* isolated slab with 6 metal-atom layers built from bulk ferroelectric Pca21 ZrO2 in the (010) orientation, polar axis c, with 2 HF taken up on each face per 27 Å² cell: PBEsol on r2SCAN+rVV10 geometries (remark: not checked against measurements; sensitive to the arrangement of H) absolute difference in E_vac between the top and bottom surfaces 0.14 eV
* Si(111), with one H on each top Si atom, after adsorbing 2.6 HCl per nm², reaction HCl(g) → HCl(surface, split or whole), 1.15 nm² cell: HSE06//r2SCAN+rVV10 (remark: r2SCAN+rVV10 missed its lab check on metals; a rebuilt layer, which a real surface needn't reach) mean ΔE_rxn from zero up to this coverage -0.38 eV, mean energy change of the reaction on going from 1.7 nm⁻² to this coverage -0.93 eV
* amorphous In-Ga-Zn-O (In:Ga:Zn = 1:1:2), O atom (bonded to 2 In and 2 Zn; 2.39 Å from the defect) at an O vacancy holding one H (charge -1; as H on metal; the missing O was bonded to 1 In and 2 Zn; nearest metals Zn at 1.6 Å, Zn at 1.9 Å, In at 2.0 Å, Zn at 3.0 Å and Zn at 3.1 Å): HSE06 on r2SCAN geometries (remark: such values missed their lab check; a learned potential made the glass; it may ionize in a larger cell; metals trap two of the electrons, and in HSE06 such forms are almost never as stable as charge +1) ¹⁷O quadrupole coupling constant (C_Q) -2.32 MHz
* bare monoclinic HfO2(001), surface O atom (bonded to 2 Hf, and to Si of the adsorbate; 0.1 Å above the adsorbate-free surface's top heavy atom) beside reacted SiH4 (split into SiH3 (on Hf and O) and H (on Hf)), coverage 0.95 per nm²: PBEsol ΔSCF on r2SCAN+rVV10 geometries (remark: its lab check passed, but had no case like this; the surface is metastable, as it has a lower form; other products may be lower) O 1s binding energy (referenced to the vacuum level of the adsorbate-free surface, calibrated to one measured line) 537.52 eV, ΔE_B(O 1s) relative to the substrate line 1.33 eV
* hexagonal GaN, B_N, charge +4, B relaxed off the site, like an interstitial beside a vacancy, no free-carrier scattering, 1e20 defects/cm³, averaged over directions: r2SCAN + T-matrix and Boltzmann transport (remark: this method missed its lab check on dopants that give free carriers; the defect's scattering is probably a little low; rough, as a distortion around the defect is nearly unstable) suppression of the phonon thermal conductivity at 300 K 78 %, 300 K thermal resistivity rise due to defects 15 m K/kW
* aqueous equilibrium [TaO(OH)3(H2O)2] + H3P2O7⁻ + H⁺ ⇌ [Ta(H2P2O7)(OH)3(H2O)] + 2 H2O, ligand, in any protonation state: pyrophosphate: ωB97M-V/SMD//B3LYP-D4 with 12 explicit outer waters plus a DLPNO-CCSD(T) correction found without them (remark: not checked against measurements, and ωB97M-V/SMD's mean absolute error on binding constants is 1.8 log units; a species often fell apart among outer waters) logarithmic equilibrium constant log K at 25 °C 2.4
* gaseous BHEt, name: ethylhydridoboron: PBE0-D3(BJ)//ωB97X-D3(BJ) (remark: not checked against measurements) vertical ionization energy 7.96 eV
* substitutional fluorine impurity (F_O) in an amorphous oxide of Ga and Zn in the atomic ratio 2:1, at an O site originally bonded to Ga at 1.84 Å, Ga at 1.86 Å, Ga at 1.89 Å, Fermi level at the conduction band minimum, against ½F2 and ½O2: HSE06 hybrid DFT (remark: a learned potential made the glass; not checked against measurements; one site in one model; includes a lasting rearrangement of the glass) energy of formation for charge state -1 1.44 eV